Simulation summary

Calculations on the reaction O-SiH3* + O3 → O-SiH2(OOOH)* (oxidant's insertion; following O-H* + SiH3(NiPr2) → O-SiH3* + HNiPr2; the grafted Si is bonded to one O of the surface) on alpha-cristobalite SiO2 (101) surface, single silanol coverage 4.9 /nm² (surface cell area 1.63 nm²) with transition-state theory on rev-vdW-DF2//r2SCAN+rVV10 (remark: not checked against measurements; one determinant describes ozone poorly) yield a log10 of the rate of crossing the barrier in s⁻¹ (from the gas at 1 Torr, per free site, 100 °C) of 1.6, a log10 of the rate of crossing the barrier in s⁻¹ (from the gas at 1 Torr, per free site, 200 °C) of 1.8, a log10 of the rate of crossing the barrier in s⁻¹ (from the gas at 1 Torr, per free site, 300 °C) of 1.9, a log10 of the rate of crossing the barrier in s⁻¹ (from the gas at 1 Torr, per free site, 400 °C) of 2.1, a log10 of the rate constant of crossing the barrier in s⁻¹ (from the adsorbed state, 100 °C) of 8.7 and a log10 of the rate constant of crossing the barrier in s⁻¹ (from the adsorbed state, 200 °C) of 9.4.
Calculations on the reaction SiHCl3(g) → SiCl3* + H* (dissociative adsorption) at neighbouring atoms of two dimers in one row (bare Si and bare Si) on Si(001)-(2×1):H surface, apart from the reacting sites (surface cell area 2.36 nm²) with transition-state theory on RPBE//r2SCAN+rVV10 (remark: r2SCAN+rVV10 missed its lab check on barriers) yield a log10 of the rate of crossing the barrier in s⁻¹ (from the gas at 1 Torr, per free site, 400 °C) of -0.8, a log10 of the rate of crossing the barrier in s⁻¹ (from the gas at 1 Torr, per free site, 600 °C) of -0.1, a log10 of the rate of crossing the barrier in s⁻¹ (from the gas at 1 Torr, per free site, 800 °C) of 0.3 and a log10 of the rate of crossing the barrier in s⁻¹ (from the gas at 1 Torr, per free site, 1000 °C) of 0.7.